Calculated properties

Crystal; Case; Theory; Remark; Reaction energy per molecule (from the uncoated surface and the gas, negative if favourable) [eV]; Reaction energy per area (from the uncoated surface and the gas, negative if favourable) [eV/nm²]; Work function of the uncoated surface [eV]
bare Cu(111) surface; ordered monolayer of the alcohol C12H26O (R-OH → RO* + ½ H2, R = dodecyl), 5.21 molecules/nm², 2 per cell; rev-vdW-DF2; not checked against measurements; -1.06; -5.5; 5.07